Within MS-B86bl, a neutral Y vacancy (next to 12 Pt and 4 Y) in CaY3Pt8 [P3m1] (36-atom cell) is found to have a mean density of states in a window of roughly ±0.4 eV centred on E_F of 0.629 states/eV per atom. Within r2SCAN meta-GGA, Fe5CoGe6 [P2/m, monoclinic] is found to have a mean density of states in a window of roughly ±0.4 eV centred on E_F of 0.647 states/eV per atom, a spin polarisation of the electronic states near the Fermi level of -19.34 % and a largest atomic spin magnetic moment of 2.381 Bohr magnetons. Within r2SCAN meta-GGA, a neutral Ga vacancy defect in V3GaC2 [P6_3/mmc, hexagonal] (48-atom cell) is found to have a mean density of states in a window of roughly ±0.4 eV centred on E_F of 0.541 states/eV per atom. Mg6La2Si3 [P31m, trigonal] was studied in HSE06 hybrid DFT, where its mean density of states in a window of roughly ±0.4 eV centred on E_F equals 0.148 states/eV per atom. W substituting for Cr in MoCr4Pt [F-43m] (1 in 16) was studied in DFT (PBEsol), where its mean density of states in a window of roughly ±0.4 eV centred on E_F equals 0.919 states/eV per atom. ScZnVO4 [Imma, orthorhombic] was studied in DFT (PBEsol), where its mean density of states in a window of roughly ±0.4 eV centred on E_F equals 0.346 states/eV per atom, its spin polarisation of the electronic states near the Fermi level equals 92.94 % and its largest atomic spin magnetic moment equals 1.526 Bohr magnetons. ZrFePd4 [F-43m, cubic] was studied in r²SCAN-L, where its mean density of states in a window of roughly ±0.4 eV centred on E_F equals 0.992 states/eV per atom, its spin polarisation of the electronic states near the Fermi level equals -56.50 % and its largest atomic spin magnetic moment equals 3.108 Bohr magnetons. Within HSEsol, a neutral Mo-on-W antisite defect in Cr2WMoC4 [Pmm2, orthorhombic] (32-atom cell) is found to have a mean density of states in a window of roughly ±0.4 eV centred on E_F of 0.196 states/eV per atom. I at the Se position in Bi4SeS [P-3m1, trigonal] (1 in 6) was studied in BLYP, where its mean density of states in a window of roughly ±0.4 eV centred on E_F equals 0.461 states/eV per atom. Within DFT (PBEsol), a neutral Ni vacancy defect (next to 4 Co, 4 Fe and 4 Pt) in Fe3CoPt2Ni2 [Pmmm, orthorhombic] (32-atom cell) is found to have a mean density of states in a window of roughly ±0.4 eV centred on E_F of 0.926 states/eV per atom, a spin polarisation of the electronic states near the Fermi level of -34.28 %, a net spin magnetisation per cell of 47.74 Bohr magnetons and a largest atomic spin magnetic moment of 2.897 Bohr magnetons. Within mBEEF, LiMn3S4F2 [P-3m1] is found to have a mean density of states in a window of roughly ±0.4 eV centred on E_F of 0.253 states/eV per atom, a spin polarisation of the electronic states near the Fermi level of 90.02 % and a largest atomic spin magnetic moment of 4.368 Bohr magnetons. Mo2V2Se7Te [Cm, monoclinic] was studied in DFT-LDA, where its mean density of states in a window of roughly ±0.4 eV centred on E_F equals 0.315 states/eV per atom, its spin polarisation of the electronic states near the Fermi level equals -14.93 % and its largest atomic spin magnetic moment equals 1.101 Bohr magnetons.